Calculated properties

In5N2P2As(100) (space group I-4m2, no. 119), 5.9 Å thick by DFT (PBEsol) → ionisation energy 4.74 eV
BAl2As2Sb(100) (space group Imm2, no. 44), 5.8 Å thick by DFT (PBEsol) → electron affinity (EA) 5.11 eV
hafnium tin oxide HfSn3O8 (space group C2/m, no. 12), N replacing O (NO) (site 3 of 3), dopant: N, 12.5% by DFT (PBE) → cell parameter a 9.755 angstrom, lattice parameter b 6.517 angstrom, c-axis lattice parameter 4.872 angstrom, mean dopant-site bond length (CN = 3) 2.137 angstrom, per-atom volume change ΔV/V0 1.869 %
niobium tungsten sulfide NbWS4, Ta replacing Nb (TaNb) in a sheet, 1-in-6 replacement by DFT (PBEsol) → work function Φ 5.90 eV